Compound  Symmetry  Method  Result
Cl2Fe2O3Te  No. 11  r2SCAN+U+rVV10  hole density-of-states effective mass 11 m0; Nv at 300 K 9.2e+20 cm⁻³; splitting between the top valence band and the next same-spin band 0.00 eV
C2H8CoMoN2O4  No. 14  r2SCAN+rVV10  hole density-of-states effective mass 7.1 m0; Nv at 300 K 4.8e+20 cm⁻³; splitting between the top valence band and the next same-spin band 0.00 eV; energy offset to the valence-band maximum of the other spin channel 0.40 eV
GePbS3  No. 14  r2SCAN+rVV10  hole density-of-states effective mass 1.7 m0; Nv at 300 K 5.7e+19 cm⁻³; energy spacing of the two uppermost valence bands 0.04 eV
Tm2(C2O4)3·6H2O  No. 2  r2SCAN+rVV10  hole density-of-states effective mass 12 m0; Nv at 300 K 1e+21 cm⁻³; energy spacing of the two uppermost valence bands 0.07 eV
C10H10O5Pb  No. 2  r2SCAN+rVV10  hole density-of-states effective mass 2.4 m0; Nv at 300 K 9.2e+19 cm⁻³; energy spacing of the two uppermost valence bands 0.21 eV
BiRbS3Sn  No. 11  r2SCAN+rVV10  hole density-of-states effective mass 3.3 m0; Nv at 300 K 1.5e+20 cm⁻³; energy spacing of the two uppermost valence bands 0.23 eV
O9S2W  No. 14  r2SCAN+rVV10  hole density-of-states effective mass 12 m0; Nv at 300 K 1.1e+21 cm⁻³; energy spacing of the two uppermost valence bands 0.00 eV
BiInTeS2  P21/m  r2SCAN+rVV10  hole density-of-states effective mass 2.0 m0; Nv at 300 K 7.1e+19 cm⁻³; energy spacing of the two uppermost valence bands 0.00 eV
C6H18Cl4MnN2  P21/c  r2SCAN+rVV10  hole density-of-states effective mass 9.5 m0; Nv at 300 K 7.4e+20 cm⁻³; splitting between the top valence band and the next same-spin band 0.29 eV
KLiO2Pb  No. 12  r2SCAN+rVV10  hole density-of-states effective mass 5.0 m0; Nv at 300 K 2.8e+20 cm⁻³; energy spacing of the two uppermost valence bands 0.27 eV
InSiS3  C2/m  r2SCAN+rVV10  hole density-of-states effective mass 4.8 m0; Nv at 300 K 2.6e+20 cm⁻³; energy spacing of the two uppermost valence bands 0.13 eV
AuO3Se  No. 2  r2SCAN+rVV10  hole density-of-states effective mass 4.3 m0; Nv at 300 K 2.2e+20 cm⁻³; energy spacing of the two uppermost valence bands 0.11 eV
ClH4Tl  No. 12  r2SCAN+rVV10  hole density-of-states effective mass 2.3 m0; Nv at 300 K 8.9e+19 cm⁻³; energy spacing of the two uppermost valence bands 1.35 eV
C4H6DyFO6  C2/m  r2SCAN+rVV10  hole density-of-states effective mass 10 m0; Nv at 300 K 8.5e+20 cm⁻³; energy spacing of the two uppermost valence bands 0.01 eV
BiAsO3  P21/c  r2SCAN+rVV10  hole density-of-states effective mass 1.6 m0; Nv at 300 K 5e+19 cm⁻³; energy spacing of the two uppermost valence bands 0.16 eV
SmBr3  Cmcm  r2SCAN+rVV10  hole density-of-states effective mass 1.7 m0; Nv at 300 K 5.4e+19 cm⁻³; energy spacing of the two uppermost valence bands 0.22 eV
Br6FeZr  No. 15  r2SCAN+U+rVV10  hole density-of-states effective mass 8.6 m0; Nv at 300 K 6.3e+20 cm⁻³; splitting between the top valence band and the next same-spin band 0.23 eV
FI2Y  No. 71  r2SCAN+rVV10  hole density-of-states effective mass 2.5 m0; Nv at 300 K 9.7e+19 cm⁻³; energy spacing of the two uppermost valence bands 0.27 eV
Br2NbS2  No. 2  r2SCAN+rVV10  hole density-of-states effective mass 5.0 m0; Nv at 300 K 2.8e+20 cm⁻³; energy spacing of the two uppermost valence bands 0.74 eV
C10H8N6Se2Zn  No. 64  r2SCAN+rVV10  hole density-of-states effective mass 14 m0; Nv at 300 K 1.3e+21 cm⁻³; energy spacing of the two uppermost valence bands 0.00 eV
CdS2O3·2H2O  P21/c  r2SCAN+rVV10  hole density-of-states effective mass 11 m0; Nv at 300 K 9.8e+20 cm⁻³; energy spacing of the two uppermost valence bands 0.00 eV
FIn  No. 57  r2SCAN+rVV10  hole density-of-states effective mass 0.51 m0; Nv at 300 K 9.1e+18 cm⁻³; energy spacing of the two uppermost valence bands 1.12 eV
Al2Cl8Sr  No. 13  r2SCAN+rVV10  hole density-of-states effective mass 5.2 m0; Nv at 300 K 3e+20 cm⁻³; energy spacing of the two uppermost valence bands 0.00 eV
GeMnS4  No. 12  r2SCAN+rVV10  hole density-of-states effective mass 2.9 m0; Nv at 300 K 1.2e+20 cm⁻³; splitting between the top valence band and the next same-spin band 0.08 eV